Calculations on NaSr$_{2}$CmTi$_{4}$O$_{12}$ (P$\bar{4}$2m) with DFT-r2SCAN yield a shortest Ti–O bond length of 1.93 angstrom, a nearest-neighbour distance d(Cm–O) of 2.45 angstrom, a shortest Na–O bond length of 2.56 angstrom and a shortest Sr–O bond length of 2.57 angstrom.